DFT results

| crystal | symmetry | system | theory | result |
|---|---|---|---|---|
| Zn3Hf | Pm-3m | - | RPBE | density of states within about 0.2 eV of the Fermi level 0.643 states/eV per atom; mean Fermi velocity 4.658 10⁵ m/s; shear modulus (Hill average) 39.66 GPa; Young's modulus (Hill average) 104.2 GPa; elastic constant C11 116.1 GPa; elastic constant C12 81.51 GPa |
| ordered Ta0.6Nb0.4C | R-3m | +1% biaxial strain in the (0001) plane, other dimensions held | PBEsol | density of states within about 0.2 eV of the Fermi level 0.348 states/eV per atom; energy relative to the unstrained cell 5.215 meV/atom; mean in-plane stress, positive in tension 7.572 GPa |